[HSE06 on r2SCAN geometries] amorphous In-Zn oxide (In:Zn = 1:5), Zn atom (bonded to 4 O; 2.94 Å from the defect) at interstitial H (charge +1; as a hydroxyl; nearest metals Zn at 2.3 Å, Zn at 2.4 Å, Zn at 2.6 Å, Zn at 2.7 Å and Zn at 2.8 Å) (remark: such values missed their lab check; a learned potential made the glass; includes a lasting rearrangement of the glass): ⁶⁷Zn NQCC (C_Q) = 30.2 MHz
[LAK on r2SCAN geometries] In-Ga-Zn oxide (amorphous, 2:1:3 metal atomic ratio), Zn atom (bonded to 3 O; to 4 O without the defect; 2.70 Å from the defect) at interstitial H (charge -1; as a hydroxyl; nearest metals Zn at 2.5 Å, Ga at 2.7 Å, Zn at 2.7 Å, In at 2.9 Å and In at 2.9 Å) (remark: such values missed their lab check; a learned potential made the glass; it may ionize in a larger cell; metals trap two of the electrons, and in HSE06 such forms are almost never as stable as charge +1; includes a lasting rearrangement of the glass): ⁶⁷Zn NQCC (C_Q) = -22.6 MHz